NaAlP₂SeS₅ (space group No. 1); HSE06+D3; density 2.686 g/cm³; mean distance to the nearest neighbour 2.159 Å; lattice constant a 6.076 Å; lattice constant b 6.128 Å; lattice constant c 6.977 Å; mean distance from Se to its nearest neighbour 2.184 Å
TiTaWPt (space group No. 99); r2SCAN; density 15.55 g/cm³; mean distance to the nearest neighbour 2.746 Å; lattice constant a 3.235 Å; lattice constant c 6.203 Å; mean distance from the Pt site to its 8 nearest neighbours 2.786 Å
ordered GaAs₀.₈Sb₀.₂ (space group No. 119); r2SCAN; density 5.347 g/cm³; mean distance to the nearest neighbour 2.483 Å; lattice constant a 4.077 Å; lattice constant c 28.78 Å; mean distance from the Ga site to its 4 nearest neighbours 2.496 Å
AgCuAl₂S₄ (space group No. 121); r2SCAN; density 3.726 g/cm³; mean distance to the nearest neighbour 2.312 Å; lattice constant a 5.307 Å; lattice constant c 11.19 Å; mean distance from the S site to its 4 nearest neighbours 2.345 Å
Tl2Li3I5 (space group C2/m); HSE06; density 5.045 g/cm³; mean distance to the nearest neighbour 2.939 Å; lattice constant a 15.59 Å; lattice constant b 4.563 Å; lattice constant c 11.11 Å; β of the conventional cell 117.6 °
Y₂Te₃ (space group No. 70); HSE06; density 5.295 g/cm³; mean distance to the nearest neighbour 3.068 Å; lattice constant a 8.753 Å; lattice constant b 12.31 Å; lattice constant c 26.11 Å; mean distance from the Te site to its 4 nearest neighbours 3.074 Å
GaVO4 (space group I-4), at 2 GPa; HSE06; density 2.957 g/cm³; mean distance to the nearest neighbour 1.714 Å; shortest distance from V to its first shell of neighbours 1.692 Å; longest distance from V to its first shell of neighbours 1.692 Å; change in volume -16.86 %
YGaAl₂N₄ (space group No. 25); r2SCAN; density 4.529 g/cm³; mean distance to the nearest neighbour 1.960 Å; lattice constant a 3.266 Å; lattice constant b 6.660 Å; lattice constant c 4.528 Å; mean distance from the Y site to its 4 nearest neighbours 2.218 Å
atokite (Pd₃Sn), biaxially strained by +3.6% in the (001) plane; r2SCAN; density 11.04 g/cm³; mean distance to the nearest neighbour 2.824 Å; shortest distance from Pd to its first shell of neighbours 2.824 Å; longest distance from Pd to its first shell of neighbours 2.931 Å; strain normal to the (001) plane -4.141 %
Mn₂FeIn (space group No. 216); r2SCAN (remark: not the ground state); density 7.408 g/cm³; mean distance to the nearest neighbour 2.733 Å; lattice constant a 6.313 Å; mean distance from the In site to its 8 nearest neighbours 2.733 Å
RbLiTeBr₆ (space group No. 149); r2SCAN; density 3.508 g/cm³; mean distance to the nearest neighbour 2.809 Å; lattice constant a 7.046 Å; lattice constant c 7.700 Å; mean distance from the Br site to its 2 nearest neighbours 2.734 Å
KO₃Cl phase II (space group No. 160); r2SCAN; density 2.558 g/cm³; mean distance to the nearest neighbour 1.769 Å; lattice constant a 5.748 Å; mean distance from the K site to its 19 nearest neighbours 3.324 Å [experimental value: KO3Cl (P21/m): density = 2.3 g/cm³ (293 K, from specific gravity)]
Tl₃TeCl (space group No. 12); r2SCAN+rVV10; density 7.527 g/cm³; mean distance to the nearest neighbour 3.129 Å; lattice constant a 12.11 Å; lattice constant b 4.403 Å; lattice constant c 13.09 Å; β of the conventional cell 100.9 °
Co₂NiPt₂Cu (space group No. 139); r2SCAN; density 13.89 g/cm³; mean distance to the nearest neighbour 2.561 Å; lattice constant a 3.721 Å; lattice constant c 21.77 Å; mean distance from Pt to its 12 nearest neighbours 2.619 Å; mean distance from Ni to its 12 nearest neighbours 2.591 Å
Ti₂PdCoZn₂In₂ (space group No. 115); r2SCAN; density 8.302 g/cm³; mean distance to the nearest neighbour 2.696 Å; lattice constant a 4.403 Å; lattice constant c 6.412 Å; mean distance from the Co site to its 8 nearest neighbours 2.684 Å
V₂MoCu (space group No. 129); r2SCAN; density 8.077 g/cm³; mean distance to the nearest neighbour 2.576 Å; lattice constant a 3.057 Å; lattice constant c 11.50 Å; mean distance from the Cu site to its 14 nearest neighbours 2.718 Å
CuAlSe₂ (space group No. 194); r2SCAN; density 4.697 g/cm³; mean distance to the nearest neighbour 2.327 Å; lattice constant a 3.748 Å; lattice constant c 14.44 Å; mean distance from the Se site to its 4 nearest neighbours 2.479 Å [experimental value: CuAlSe2 (chalcopyrite, I-42d): density = 4.7 g/cm³]
ZrZnAl2 (space group P4/mmm); r2SCAN; density 5.230 g/cm³; mean distance to the nearest neighbour 2.864 Å; lattice constant a 4.075 Å; lattice constant c 4.027 Å; mean distance from the Zn site to its 12 nearest neighbours 2.870 Å
FeSbAs (space group No. 31); r2SCAN; density 8.036 g/cm³; mean distance to the nearest neighbour 2.429 Å; lattice constant a 3.031 Å; lattice constant b 5.511 Å; lattice constant c 6.246 Å; mean distance from the Fe site to its 6 nearest neighbours 2.469 Å
Y3LuGa3B (space group Cm); r2SCAN; density 6.340 g/cm³; mean distance to the nearest neighbour 2.636 Å; lattice constant a 8.510 Å; lattice constant b 7.784 Å; lattice constant c 5.657 Å; β of the conventional cell 112.3 °
Ge5Sb3 (space group Pm-3m); r2SCAN; density 6.585 g/cm³; mean distance to the nearest neighbour 2.842 Å; lattice constant a 5.685 Å; mean distance from Sb to its 3 nearest neighbours 2.842 Å; mean distance from Ge to its 3 nearest neighbours 2.842 Å
Al₂CoRh₃Ni₂ (space group No. 69); PBEsol; density 9.141 g/cm³; mean distance to the nearest neighbour 2.508 Å; lattice constant a 5.899 Å; lattice constant b 8.114 Å; lattice constant c 8.184 Å; mean distance from Co to its 12 nearest neighbours 2.637 Å
AgCu2Pt (space group I-4m2); r2SCAN; density 12.79 g/cm³; mean distance to the nearest neighbour 2.673 Å; lattice constant a 3.780 Å; lattice constant c 7.814 Å; mean distance from the Pt site to its 12 nearest neighbours 2.703 Å
BaCaPbBi (space group No. 47); r2SCAN; density 7.085 g/cm³; mean distance to the nearest neighbour 3.600 Å; lattice constant a 4.752 Å; lattice constant b 5.411 Å; lattice constant c 5.411 Å; mean distance from the Pb site to its 12 nearest neighbours 3.676 Å